{"formula": "ordered Ta0.5Nb1.5PN", "sg": "Cm", "xc": "PET-OMAD-S (machine-learned potential)", "bulk modulus [GPa]": 216}